aluminum arsenide by DFT-PBEsol → computed Eg^dir 1.896 eV; vs observed: smallest direct gap 2.95 eV (cubic)
wurtzite beryllium oxide, at 3 GPa by GW (G₀W₀@PBE) → computed Eg^dir 10.54 eV; vs observed: BeO (P63mc) at ambient pressure: band gap 10.6 eV
ScInN2 in R3m, at 2.5 GPa by DFT-PBEsol → computed Eg^dir 1.391 eV
B2AsSb in P-4m2, #115, +1% biaxial strain in the (100) plane by HSE06@PBE → computed Eg^dir 1.386 eV
rock-salt NaF in Fm-3m, at 4.5 GPa by HSE06@PBE → computed Eg^dir 8.986 eV; vs observed: NaF (Fm-3m) at ambient pressure: band gap 11.5 eV
wurtzite AlN in P63mc, -2.25% uniaxial strain along [11-20] by hybrid DFT (HSE06) → computed Eg^dir 5.706 eV; vs observed: unstrained AlN (hexagonal, P63mc): band gap 5.9 eV (293 K)
zinc blende tin carbide by GW (G₀W₀@PBE) → computed Eg^dir 1.302 eV